According to TPSS, C₂SiTa (P3m1) (P3m1-type order, 38% pairs of dissimilar atoms) (remark: doubtful: it includes the strain energy of another functional's geometry) has a ΔE relative to the P63mc configuration of -44.67 meV per atom.
At the PBE level, ZrSiC2 (P3m1) (P3m1 order with 25% unlike pairs) shows a ΔE relative to the P63mc configuration of -64.94 meV per atom.